Simulation summary

[N12] LuAuGe [P63mc], +1% uniaxial strain along [1-100]: DOS near EF (about ±0.2 eV) = 0.182 states/eV per atom